We ran LAK on r2SCAN geometries on an O atom (bonded to 2 In, 1 Ga and 1 Zn; 3.79 Å from the defect) at interstitial H (charge +1; as a hydroxyl; nearest metals In at 2.5 Å, In at 2.6 Å, Ga at 2.9 Å, In at 3.2 Å and In at 3.5 Å) in amorphous InGaZnO4 with a low mass density of 5.53 g cm⁻³ (remark: such values missed their lab check; a learned potential made the glass) and found that its ¹⁷O quadrupole coupling constant (C_Q) is 1.80 MHz.